{"compound": "substrate-free HfO2 film 6 cation layers thick, cut parallel to the (100) plane of the monoclinic P21/c crystal", "system": "ε_∥ = -3% (biaxial), no surface passivation", "method": "r²SCAN+rVV10", "remark": "not checked against measurements", "avg. cation Bader charge, cation layer no. 1 from surface, avg. of both faces [e]": 2.57, "avg. cation Bader charge, cation layer no. 2 from surface, avg. of both faces [e]": 2.64, "avg. cation Bader charge, cation layer no. 3 from surface, avg. of both faces [e]": 2.64}
{"compound": "freestanding (110)-oriented tetragonal ZrO2 (P42/nmc) thin film with a thickness of 6 cation layers", "system": "Miller indices referred to a 3.6 × 3.6 × 5.2 Å cell, 4 H2O adsorbed per 26 Å² surface cell on each side", "method": "r²SCAN+rVV10", "remark": "not checked against measurements", "avg. cation Bader charge, cation layer no. 1 from surface, avg. of both faces [e]": 2.72, "avg. cation Bader charge, cation layer no. 2 from surface, avg. of both faces [e]": 2.68, "avg. cation Bader charge, cation layer no. 3 from surface, avg. of both faces [e]": 2.69}